Calculated properties

CdCu2S2SnTe2 in Fmm2
functional: the study of doping limits (r²SCAN+rVV10, against HSE06's band edges)
n-type doping limit below the conduction-band bottom: 0.16 eV
p-type doping limit above the valence-band top: -0.11 eV
lower doping limit: -0.11 eV

Al4AsBi3 in I-42m
functional: the study of doping limits (r²SCAN+rVV10, against HSE06's band edges)
n-type doping limit below the conduction-band bottom: -0.44 eV
p-type doping limit above the valence-band top: -0.37 eV

AlCuTe2 in I-42d
functional: the study of doping limits (r²SCAN, against HSE06's band edges)
n-type doping limit below the conduction-band bottom: 1.30 eV
p-type doping limit above the valence-band top: -0.31 eV

Ruddlesden–Popper NaO4PrTi
functional: the study of doping limits (r²SCAN, against HSE06's band edges)
n-type doping limit below the conduction-band bottom: -0.44 eV
p-type doping limit above the valence-band top: 1.65 eV